Calculated properties

Q: What does LAK give for ordered Al0.75In0.25PS3Se in P1, #1?
A: The median optical transition energy is 6.667 eV.